DFT results

A (010) slab of Zr2O (approx. thickness 8 Å, Hf instead of the outermost Zr) was studied in HSE06 hybrid DFT, where its DOS within ~0.2 eV of E_F equals 0.673 states/eV per atom.

BaSrSI2 [P1, No. 1] was studied in rVV10 (remark: doubtful), where its electron effective mass m* equals 0.81 mₑ.